| Formula | Symmetry | Functional | Result |
|---|---|---|---|
| CePd2Al3 | P6/mmm | DFT-r2SCAN | modulus of the aluminum nuclear quadrupole coupling e²Qq/h 6.10 MHz; highest ν_NQR(Al) 1.82 MHz |
| Mg2NiBr6 | C2/m | r2SCAN+U+rVV10 | modulus of the nickel nuclear quadrupole coupling e²Qq/h 1.99 MHz; highest ν_NQR(Ni) 1.00 MHz |
| triclinic C₃₀H₁₆Cl₂CuN₄O₄ | P-1 | r2SCAN+rVV10 | modulus of the chlorine nuclear quadrupole coupling e²Qq/h 28.7 MHz; highest ν_NQR(Cl) 14.4 MHz |
| monoclinic Cu₂InIrO₆ | C2/c | r2SCAN+U | modulus of the indium nuclear quadrupole coupling e²Qq/h 184 MHz; highest ν_NQR(In) 30.6 MHz |
| RbKSiOSeS | P-1 | r2SCAN+rVV10 | modulus of the sulfur nuclear quadrupole coupling e²Qq/h 17.9 MHz; highest ν_NQR(S) 9.00 MHz |
| trigonal KBiTeO₆ | P312 | DFT-r2SCAN | modulus of the oxygen nuclear quadrupole coupling e²Qq/h 6.91 MHz; highest ν_NQR(O) 1.83 MHz |
| tetragonal Mg₃HfPd₄ | I4/mmm | DFT-r2SCAN | modulus of the palladium nuclear quadrupole coupling e²Qq/h 56.7 MHz; highest ν_NQR(Pd) 16.6 MHz |
| La4Ir7Ge6 | Im-3m | DFT-r2SCAN | modulus of the germanium nuclear quadrupole coupling e²Qq/h 17.7 MHz; highest ν_NQR(Ge) 2.95 MHz |
| Zr2TiNiPd3As4 | Pm | DFT-r2SCAN | modulus of the nickel nuclear quadrupole coupling e²Qq/h 4.15 MHz; highest ν_NQR(Ni) 2.10 MHz |
| orthorhombic BaIn₄Ga₂ | Cmmm | DFT-r2SCAN | modulus of the gallium nuclear quadrupole coupling e²Qq/h 4.20 MHz; highest ν_NQR(Ga) 2.31 MHz |
| rhombohedral LaCuPCl | R-3m | r2SCAN+rVV10 | modulus of the chlorine nuclear quadrupole coupling e²Qq/h 1.24 MHz; highest ν_NQR(Cl) 0.621 MHz |
| orthorhombic BaCuO₂ | Cmcm | DFT-r2SCAN | modulus of the copper nuclear quadrupole coupling e²Qq/h 10.6 MHz; highest ν_NQR(Cu) 5.69 MHz; zz component of the O electric-field-gradient tensor in its principal axis system -7.82 ×10²¹ V/m²; EFG asymmetry (O) 0.30; modulus of the oxygen nuclear quadrupole coupling e²Qq/h 4.84 MHz; highest ν_NQR(O) 1.43 MHz |
| Mg2Pt2Al | Immm | DFT-r2SCAN | modulus of the aluminum nuclear quadrupole coupling e²Qq/h 21.8 MHz; highest ν_NQR(Al) 6.25 MHz |
| TaCuAu2 | P4mm | DFT-r2SCAN | modulus of the copper nuclear quadrupole coupling e²Qq/h 9.28 MHz; highest ν_NQR(Cu) 4.64 MHz |
| La6InSb2Te3 | C2/m | r2SCAN+rVV10 | modulus of the antimony nuclear quadrupole coupling e²Qq/h 25.8 MHz; highest ν_NQR(Sb) 7.72 MHz |
| tetragonal HfGeTe | P4/nmm | r2SCAN+rVV10 | modulus of the germanium nuclear quadrupole coupling e²Qq/h 78.4 MHz; highest ν_NQR(Ge) 13.1 MHz; zz component of the Te electric-field-gradient tensor in its principal axis system -4.92 ×10²¹ V/m²; EFG asymmetry (Te) 0.00 |
| Na3ReO4(OH)2 | P21/m | DFT-r2SCAN | modulus of the hydrogen nuclear quadrupole coupling e²Qq/h 0.273 MHz; highest ν_NQR(H) 0.206 MHz |
| tetragonal HfNiPtCu | I-4m2 | DFT-r2SCAN | modulus of the nickel nuclear quadrupole coupling e²Qq/h 2.21 MHz; highest ν_NQR(Ni) 1.10 MHz; zz component of the Cu electric-field-gradient tensor in its principal axis system -4.40 ×10²¹ V/m²; EFG asymmetry (Cu) 0.00; modulus of the copper nuclear quadrupole coupling e²Qq/h 23.4 MHz; highest ν_NQR(Cu) 11.7 MHz |
| Na2PtI6 | R-3 | r2SCAN+rVV10 | modulus of the iodine nuclear quadrupole coupling e²Qq/h 1311 MHz; highest ν_NQR(I) 393 MHz |
| trigonal SrScNpO₆ | P-31c | DFT-r2SCAN | modulus of the scandium nuclear quadrupole coupling e²Qq/h 10.4 MHz; highest ν_NQR(Sc) 2.23 MHz; zz component of the Np electric-field-gradient tensor in its principal axis system 28.0 ×10²¹ V/m²; EFG asymmetry (Np) 0.00; zz component of the O electric-field-gradient tensor in its principal axis system 2.88 ×10²¹ V/m²; EFG asymmetry (O) 0.12 |
| CrTiTe4 | C2/m | r2SCAN+rVV10 | modulus of the titanium nuclear quadrupole coupling e²Qq/h 13.5 MHz; highest ν_NQR(Ti) 2.88 MHz |
| hexagonal Hf₃IrAl₃Ge₂ | P-62m | DFT-r2SCAN | modulus of the aluminum nuclear quadrupole coupling e²Qq/h 8.53 MHz; highest ν_NQR(Al) 2.50 MHz; zz component of the Ge electric-field-gradient tensor in its principal axis system -5.54 ×10²¹ V/m²; EFG asymmetry (Ge) 0.00; modulus of the germanium nuclear quadrupole coupling e²Qq/h 26.3 MHz; highest ν_NQR(Ge) 4.38 MHz |
| trigonal Cs₂LiRhI₆ | P-3m1 | r2SCAN+rVV10 | modulus of the iodine nuclear quadrupole coupling e²Qq/h 934 MHz; highest ν_NQR(I) 279 MHz |
| cubic KSrYWO₆ | F-43m | DFT-r2SCAN | modulus of the oxygen nuclear quadrupole coupling e²Qq/h 0.959 MHz; highest ν_NQR(O) 0.261 MHz |